Computed values

Within PBEsol, CsKScBiS4 (P2/m) is found to have a transverse acoustic velocity v_T in polycrystalline form of 2.468 km s⁻¹ and an elastic-constant Debye temperature T_D of 275.8 K. zinc-blende AlP ((110) plane strained biaxially by +1%) was studied in WC, where its atomic volume equals 20.8 A^3/atom. PdSiTi (P-6m2) (with the lattice vectors of ScPdSi) was studied in r2SCAN, where its mean nearest-neighbour distance equals 2.595 Å and its ⟨d⟩ from the Ti site to its 14 NNs equals 2.964 Å. alpha-O (C2/m) (at 1.5 GPa) was studied in r²SCAN+D3(BJ), where its atomic volume equals 14.1 A^3/atom. Within r2SCAN, Ca₄PdPt (C2/m) (remark: without LO-TO splitting) is found to have a maximum zone-center phonon frequency (no LO-TO splitting) of 196 cm-1. Al₂SSe₂ (C2/m) was studied in LDA (remark: doubtful: it includes the strain energy of another functional's geometry), where its ΔE relative to Imm2 equals 2.05 meV per atom. AgNCO (P21/m) (-1.5% uniaxial strain along [100]) was studied in r²SCAN+D3(BJ)-ATM, where its calculated E_gap equals 3.35 eV. Within LDA, Si5Sn (P3m1) is found to have an enthalpy of formation of 0.10 eV atom⁻¹. RuPt5 (C2/m) was studied in HSE06, where its enthalpy of formation equals 0.00 eV atom⁻¹. OScTi (P4/nmm) was studied in OFR2, where its enthalpy of formation equals -2.03 eV atom⁻¹. Hf₂NbRh₆Zn₃ (Immm) (uniaxial strain ∥ [010]: -0.75%) was studied in LDA, where its calculated E_gap equals 0.00 eV. Within HSE06+D3(BJ), CSe₂ (R-3c) (remark: without LO-TO splitting) is found to have a maximum zone-center phonon frequency (no LO-TO splitting) of 1353 cm-1. Within r2SCAN, Mg2LiNi (P4/mmm) is found to have a calculated E_gap of 0.00 eV. Within HSEsol, Al₄CuGaO₈ (R3m) is found to have a calculated E_gap of 2.43 eV. CaMg₂N₂ (P-3m1) (uniaxial strain ∥ [0001]: -0.75%) was studied in r2SCAN, where its strain energy equals 0.441 meV per atom and its applied uniaxial stress (σ > 0 for tension) equals -1.296 GPa. Within HSE06, Al₂Pd (Fm-3m) is found to have a minimum optical phonon frequency ω_min at the Γ point (imaginary modes negative) of 237.0 cm-1. Within PBEsol, AgCuLa₂Si₂ (P-6m2) is found to have a minimum optical phonon frequency ω_min at the Γ point (imaginary modes negative) of 43.95 cm-1, a phonon-limited in-plane resistivity ρ_ab at 300 K of 33.35 μΩ·cm, a ρ_ph(300 K) along c of 321.8 μΩ·cm, an electron-phonon mass enhancement parameter λ of 0.236 and an average distance an electron travels between collisions at 300 K of 9.893 nm. Within MS0, BiLaMnO₆ (P312) (remark: not the ground state) is found to have a highest spin magnetic moment among all atomic sites of 2.699 μ_B. Within OFR2, LaCO3F (P-62m) (+1.2% shear strain between [0001] and [11-20]) is found to have a calculated E_g^dir of 4.616 eV. AlLaZn (C2/m) (with the lattice vectors of LaNiAl) was studied in r2SCAN, where its mean nearest-neighbour distance equals 2.684 Å and its ⟨d⟩ from the Zn site to its 7 NNs equals 2.787 Å. GeSiSn (C2/m) was studied in PET-OMAD-S (machine-learned potential), where its minimum optical phonon frequency ω_min at the Γ point (imaginary modes negative) equals 51.94 cm-1. Cu₃GeSr₂ (R-3m) was studied in PBEsol, where its electronic DOS in a window of about ±0.2 eV centered on the Fermi energy equals 0.461 states/eV per atom, its VRH shear modulus G equals 27.92 GPa, its VRH-averaged elastic modulus E equals 72.84 GPa, its second-order elastic constant C11 equals 106.9 GPa, its second-order elastic constant C12 equals 39.78 GPa and its second-order elastic constant C13 equals 42.99 GPa. Within PBEsol, PdRh₃Y₄ (P4/mmm) is found to have an atomic volume of 19.7 A^3/atom. Within HSE06, CaZrSb2 (Cm) is found to have a calculated E_gap of 0.00 eV.